Compound  Space group  Case  Theory  Largest spin moment on one atom [μB]
SrCuO6I  P312  (11-20) surface, 5.1 Å film  DFT-PBEsol  0.000